DFT results

Task: estimate the DFT (r2SCAN) result for Ca2BeP2 (space group Pmmn).
Answer: magnetization M 0.00 μ_B/atom

Q: What does r2SCAN+rVV10 give for tetragonal K2TlTaTe4 (space group No. 121)?
A: The magnetization M is 0.00 μ_B/atom.

Task: estimate the r2SCAN+rVV10 result for defect chalcopyrite zinc aluminum telluride.
Answer: mean atomic volume 30.4 Å³ per atom

Task: estimate the hybrid DFT (HSE06) result for monoclinic CsSb2 (space group No. 12).
Answer: calculated energy gap 1.13 eV

Task: estimate the DFT (r2SCAN) result for tetragonal RbMgBr3 (space group No. 127).
Answer: formation enthalpy -1.82 eV per atom

Task: estimate the DFT (r2SCAN) result for Mg3TaO3F5 (space group Pmm2).
Answer: magnetization M 0.00 μ_B/atom

Q: What does r2SCAN+U give for MnReBr2Cl4 (space group C2)?
A: The magnetization M is 0.00 μ_B/atom.

Q: What does DFT (PBE) give for Lu3GaN (space group Pm-3m)?
A: The calculated energy gap is 0.00 eV.

Task: estimate the an optimally tuned hybrid with spin-orbit coupling result for trigonal Ba2CdH6 (space group No. 164).
Answer: calculated energy gap 2.92 eV

Task: estimate the DFT (r2SCAN) result for CrB-type ScSi (space group Cmcm).
Answer: incompressibility 107 GPa

Task: estimate the DFT (r2SCAN) result for orthorhombic TlMnO3 (space group No. 62).
Answer: formation enthalpy -1.42 eV per atom

Task: estimate the r2SCAN+D4 result for monoclinic (POBr3)(P4O9) (space group No. 8).
Answer: magnetization M 0.00 μ_B/atom

Task: estimate the r2SCAN+D3 result for rhombohedral La2TeI2 (space group No. 166).
Answer: mean atomic volume 38.7 Å³ per atom

Q: What does DFT (PBE) give for hexagonal Mn5Ge3C (space group No. 193)?
A: The crystallographic density Dx is 7.65 g cm⁻³, the formation energy with respect to competing phases is 58 meV atom⁻¹, the cohesion energy is 4.34 eV per atom and the density of states at the Fermi energy is 0.60 per eV per atom.

Q: What does PBEsol+DMFT at 600 K with a fixed double counting, paramagnetic give for orthorhombic VRhAs (space group No. 62) (double counting: fixed, kelvin: 600)?
A: The energy gap from paramagnetic DMFT is 0.0 eV, the DMFT mass enhancement is 3.0, the DMFT Sommerfeld coefficient Cel/T per formula unit is 27.5 mJ/(mol K²), the largest dynamically screened local magnetic moment along a single axis in the paramagnetic phase (DMFT) is 1.4 μB and the largest unscreened (instantaneous) local moment along one axis within DMFT is 2.30 μB.

Task: estimate the r2SCAN+U result for CsAgTiF7 (space group Cmcm).
Answer: magnetization M 0.00 μ_B/atom

Task: estimate the DFT (r2SCAN) result for Li4Ba3As4 (space group Immm).
Answer: crystallographic density Dx 4.58 g cm⁻³, formation energy with respect to competing phases -16 meV atom⁻¹ and cohesion energy 3.29 eV per atom

Task: estimate the DFT (r2SCAN) result for monoclinic SrAlSiN3 (space group No. 4).
Answer: crystallographic density Dx 4.19 g cm⁻³, formation energy with respect to competing phases 6 meV atom⁻¹ and cohesion energy 5.54 eV per atom
When SrAlSiN3 (orthorhombic, Cmc21) is measured, the density is 4.145 g/cm³ (calculated from X-ray cell).

Q: What does DFT (r2SCAN) give for orthorhombic Y12Ru2Cu2Ag3 (space group No. 71)?
A: The magnetization M is 0.00 μ_B/atom.

Task: estimate the r2SCAN+D4 result for monoclinic (POCl3)(Cl2) (space group No. 11).
Answer: crystallographic density Dx 1.85 g cm⁻³ and formation energy with respect to competing phases 14 meV atom⁻¹

Task: estimate the DFT (PBE) result for rhombohedral MgHfO3 (magnesium hafnate) (space group No. 148).
Answer: crystallographic density Dx 7.06 g cm⁻³, formation energy with respect to competing phases 37 meV atom⁻¹ and cohesion energy 6.57 eV per atom

Q: What does hybrid DFT (HSE06) give for hexagonal Sr2ThS3 (space group No. 194)?
A: The calculated smallest direct gap is 0.34 eV.

Task: estimate the DFT (PBE) result for tetragonal PdGa5 (space group No. 140).
Answer: shear modulus G 34.2 GPa and elastic modulus (E) 88 GPa

Q: What does an optimally tuned hybrid with spin-orbit coupling give for tetragonal BiOI (space group P4/nmm)?
A: The calculated energy gap is 2.27 eV.
Experiment gives it a band gap of 1.7 eV (matlockite, indirect, approximate value).